DFT results

Task: estimate the HSE06@PBE result for a neutral Si interstitial in β-Si3N4 in P63/m, hexagonal (28 atoms/cell).
Answer: calculated widest DOS gap near the Fermi level E_F 2.050 eV and calculated electronic gap between occupied and empty levels 1.940 eV
Experiment gives undoped Si3N4 (γ, spinel, Fd-3m) a band gap of 5.05 eV (direct).

Q: What does DFT-PBEsol give for a (001)-cut slab of SrNi2Ga2 (slab thickness of about 9 Å, indexed in the ordered cell, Ni atoms nearest the surface replaced with Pt)?
A: The average nearest-neighbour interatomic distance is 2.483 Å, the height difference Δz between the highest and lowest atoms is 8.727 Å and the minimum distance d_min from a substitution site to any atom in the rest of the slab is 2.412 Å.

Q: What does DFT-HSE06 give for the (11-20) surface of Ge4S2SeTe in R3m (5.9 Å film)?
A: The surface formation energy is 0.3 J m⁻².

Task: estimate the SevenNet-l3i5 (machine-learned potential) result for a neutral Co-on-Ag antisite defect (next to 4 Ag, 4 Co and 4 Ir) in tetragonal IrCo3Ag3Cu in P-4m2, tetragonal (32-atom supercell, referenced to the pure elements).
Answer: formation energy -0.6 eV

Q: What does DFT-HSE06 give for a (001) slab of orthorhombic Cu2In in Cmcm, orthorhombic (film 4.3 angstroms in thickness) (remark: doubtful)?
A: The average DOS within approximately ±0.2 eV of the Fermi level is 0.397 states/eV per atom.

Task: estimate the DFT-r2SCAN result for monoclinic VWBC in Pm, monoclinic.
Answer: atomic volume 9 Å^3/atom

Q: What does r2SCAN+SOC give for MoNiAu2 in P4mm (remark: doubtful: the cell's symmetry or starting geometry may have kept it from a lower structure)?
A: The average DOS within approximately ±0.4 eV of the Fermi level is 0.667 states/eV per atom.

Q: What does rev-vdW-DF2 give for a (11-20) slab of rhombohedral K3LaBr6 in R-3, rhombohedral (film 12.4 angstroms in thickness)?
A: The valence band maximum below the vacuum level is 6.2 eV.

Q: What does DFT-PBEsol give for a (100)-cut slab of ZrPd2Zn2 (slab thickness of about 11 Å, indexed in the ordered cell, Pd atoms nearest the surface replaced with Ni)?
A: The work function is 4.5 eV.

Q: What does DFT-PBEsol give for a neutral Au vacancy (8-fold site) in Y4Au3Zn in P4/mmm (32-atom cell) (remark: doubtful)?
A: The average DOS within approximately ±0.4 eV of the Fermi level is 0.723 states/eV per atom.

Q: What does DFT-HSE06 give for a (100) slab of tetragonal Pd5Zn2Al in I4/mmm, tetragonal (film 8.0 angstroms in thickness)?
A: The average DOS within approximately ±0.2 eV of the Fermi level is 0.253 states/eV per atom.

Q: What does DFT-HSE06 give for Bi substituting for Ag in α-AgGaO2 in R-3m (1 in 13)?
A: The calculated widest DOS gap near the Fermi level E_F is 0.945 eV, the calculated electronic gap between occupied and empty levels is 0.899 eV and the total spin moment per cell is 2 μB.
As measured, undoped AgGaO2 (α, delafossite, R-3m) has a band gap of 2.38 eV.

Task: estimate the DFT-HSE06 result for substitutional N on the O site (3-fold site) in orthorhombic SrTi2Nb2O6 in Cmmm, orthorhombic (substituted fraction x = 1/18) (remark: doubtful: it includes the strain energy of another functional's geometry).
Answer: ΔE_sub 3.1 eV

Q: What does DFT-PBEsol give for a neutral Ti-on-Zr antisite defect (site 3 of 4) in orthorhombic ordered Zr1.25Ti0.75N in Pmm2, orthorhombic (36-atom supercell, referenced to the pure elements)?
A: The formation energy is -0.1 eV.

Task: estimate the r2SCAN+SOC result for a neutral H vacancy in cubic CsB3H3 in Fm-3m, cubic (28 atoms/cell).
Answer: total spin moment per cell 1 μB, highest spin magnetic moment among all atomic sites 0.377 μB and largest single-atom μ_orb (magnitude) 0.000 μB

Task: estimate the r2SCAN+SOC result for Y2Sc4AlN7 in R-3m.
Answer: calculated widest DOS gap near the Fermi level E_F 0.434 eV and calculated electronic gap between occupied and empty levels 0.434 eV

Task: estimate the DFT-HSE06 result for a (100) slab of tetragonal AgBiSTe in P4/nmm, tetragonal (film 7.0 angstroms in thickness) (remark: doubtful: it includes the strain energy of another functional's geometry).
Answer: surface formation energy 0.3 J m⁻²

Task: estimate the DFT-r2SCAN result for substitutional Rh on the Ta site in orthorhombic LaTaO4 in Cmc21, orthorhombic (12.5% Rh-doped).
Answer: total spin moment per cell 2 μB and highest spin magnetic moment among all atomic sites 0.926 μB

Task: estimate the DFT-r2SCAN result for a (001) slab of cubic CaWF6 in Fm-3m, cubic (film 12.6 angstroms in thickness).
Answer: average DOS within approximately ±0.2 eV of the Fermi level 1.622 states/eV per atom

Task: estimate the DFT-r2SCAN result for a (0001) slab of rhombohedral Y2Pt6Si in R-3m, rhombohedral (film 17.3 angstroms in thickness).
Answer: surface formation energy 1.0 J m⁻²

Task: estimate the mBEEF result for a (110)-cut slab of Mg2Sc2MnS6 (roughly 10 angstroms thick, using the ordered phase's crystallographic axes).
Answer: net spin moment 0.5 μB per atom

Q: What does HSE12 give for substitutional Pd on the Co site in tetragonal Ti2CoGa in P4/mmm, tetragonal (substituted fraction x = 1/8)?
A: The average DOS within approximately ±0.4 eV of the Fermi level is 0.408 states/eV per atom.

Task: estimate the DFT-HSE06 result for a free-standing 2D crystal of rhombohedral SrGe2As2 in R-3m, rhombohedral (2-layer).
Answer: valence band maximum below the vacuum level 4.1 eV

Task: estimate the DFT-HSE06 result for hexagonal ThPtIn in P-62m, hexagonal (remark: doubtful: it includes the strain energy of another functional's geometry).
Answer: formation energy -1.2 eV atom⁻¹

Q: What does r2SCAN+rVV10 give for Ru substituting for Co (site 1 of 4) in Sc3Co8Sn in P3m1 (1 in 24) (remark: doubtful: it includes the strain energy of another functional's geometry)?
A: The ΔE_sub is -0.2 eV.

Task: estimate the vdW-DF3-opt2 result for a free-standing 2D crystal of rhombohedral Sb2S2Te in R3m, rhombohedral (2-layer).
Answer: calculated minimum vertical band gap 0.445 eV

Q: What does rVV10 give for Au substituting for Ta (site 1 of 2) in TaSe3 in P21/m (1 in 12)?
A: The average DOS within approximately ±0.4 eV of the Fermi level is 0.289 states/eV per atom.

Task: estimate the DFT-PBEsol result for a (100) slab of tetragonal HfAgGe2 in P4/nmm, tetragonal (film 3.8 angstroms in thickness).
Answer: surface formation energy 1.5 J m⁻²

Task: estimate the optB86b-vdW result for a (101) slab of tetragonal ordered RhIn0.2Al0.8 in P4/mmm, tetragonal (film 8.7 angstroms in thickness) (remark: doubtful: it includes the strain energy of another functional's geometry).
Answer: surface formation energy 2.6 J m⁻²

Task: estimate the DFT-PBEsol result for substitutional Cd on the Bi site in tetragonal Ba2Au7Bi in P-4m2, tetragonal (substituted fraction x = 1/4).
Answer: ΔE_sub 0.0 eV

Task: estimate the DFT-r2SCAN result for a (101) slab of tetragonal V8W in I4/mmm, tetragonal (film 8.5 angstroms in thickness).
Answer: average DOS within approximately ±0.2 eV of the Fermi level 1.315 states/eV per atom

Q: What does DFT-PBEsol give for a (110) slab of tetragonal CaInN in P4/nmm, tetragonal (film 10.2 angstroms in thickness)?
A: The work function is 3.6 eV.